Simulation summary

TaAlPb2O6 (Fm-3m), under 3 GPa
functional: GGA-PBEsol
lowest optical-branch frequency at the BZ center (negative for an imaginary mode): 18.97 cm⁻¹